Computed values

V5Pt in Cmmm by PET-MAD-S 1.6 (machine-learned potential) => bulk modulus B 186 GPa